Calculated properties

r2SCAN+rVV10 gives monoclinic C13H11BrN2O3S [P21] a formation energy per atom of -0.2 eV atom⁻¹.

r2SCAN+rVV10 predicts that SnGe2Se3 [P21/m] has a formation energy per atom of -0.3 eV atom⁻¹.

r²SCAN gives hexagonal NiSc6Si2 [P-62m] a formation energy per atom of -0.5 eV atom⁻¹.

r²SCAN gives BaLaIn2 [P4/mmm] a formation energy per atom of -0.6 eV atom⁻¹.